formula & space group & case & theory & remark & result & experimental value \\
\hline
orthorhombic ordered Hf$_{0.75}$Zr$_{0.25}$ & Pmm2 & fixed Sc$_{3}$Zr cell & DFT (PBEsol) & - & electron-phonon coupling constant λ 0.480; average distance an electron travels between collisions at 300 K 4.024 nm & - \\
trigonal ordered In$_{0.25}$Al$_{0.75}$N & P3m1 & - & HSE06 hybrid DFT & - & calculated E$_{g}$^dir 2.586 eV & - \\
wurtzite ZnTe & - & ε$_{biax}$ = +1.2% in the (10$\bar{1}$0) plane & r2SCAN meta-GGA & - & ε$_{s}$ 10.4 & unstrained ZnTe (cubic, F-43m): static permittivity 10.4 (300 K) \\
Ga4InAlP4Sb2 & P1 & - & DFT (PBEsol) & doubtful: it relaxed to a cell whose proportions differ from the given one's by over 8% & harmonic average of the effective mass of holes over crystal directions 0.152 m_e; Voigt–Reuss–Hill shear modulus 39.59 GPa; VRH Young's modulus 99.70 GPa; highest phonon frequency at q = 0 for the cell used in the calculation 413.1 cm^-1; energy of mixing ΔE$_{mix}$ (reference states: InGa$_{2}$P$_{2}$Sb and AlGa$_{2}$P$_{2}$Sb, both in space group Cm) 1.860 meV atom⁻¹; ν$_{VRH}$ 0.259 & - \\
monoclinic ZnTa$_{2}$O$_{6}$ & C2/m & fixed CdTa$_{2}$O$_{6}$ cell & r2SCAN+D3(BJ) & - & minimum optical phonon frequency ω$_{min}$ at the Γ point (imaginary modes negative) -114.7 cm^-1; orientationally averaged electronic relative permittivity ε$_{r}$,∞ 4.153; directionally averaged long-wavelength refractive index 2.038 & - \\
tetragonal Lu$_{3}$O$_{4}$Br & P4/mmm & - & r2SCAN+D3(BJ)-ATM & without LO-TO splitting & ω$_{max}$(Γ) 579 cm^-1 & - \\
rhombohedral Zn$_{2}$BiSbO$_{6}$ & R$\bar{3}$ & - & r2SCAN+D3(BJ) & - & volume per atom 13.0 Å^3/atom & - \\
Cu3AsS4 & P-43m & - & PBEsol+D3 & - & density of states N(E) averaged over approximately E$_{F}$ ± 0.2 eV 0.279 states/eV per atom & - \\